formula & system & functional & remark & baseline mean ICOHP per surviving Rh–Rh back bond, prior to modification, surface Rh that goes on to bond 1 added Br [eV] & final-state average ICOHP of the unbroken back bonds to Rh of surface Rh atoms having 1 added Br neighbors [eV] \\
\hline
Br-covered Rh(111) at a coverage of 5.4 Br atoms/nm², starting from the clean surface & 0.75 nm² surface cell & r2SCAN+rVV10 & from a provisional projection; r2SCAN+rVV10's magnetism here may be an artefact & -1.27 & -1.21 \\